## O-deficient site (V_O) with 2 H added, close to the a-Al₂O₃/a-SiO₂ interface, 1.7 Å into the amorphous SiO2 from interface 1
HSE06 results
remark: one site in one model; not checked against measurements
binding energy (positive if bound) relative to 2 separate atoms of interstitial H 4.3 Å into the amorphous SiO₂, Fermi level at mid-gap of amorphous Al₂O₃: 1.49 eV
energy gained by binding 2 separate interstitial H atoms from 4.3 Å into a-SiO₂ (positive if bound), E_F at the bottom of the a-Al₂O₃ conduction band: -0.51 eV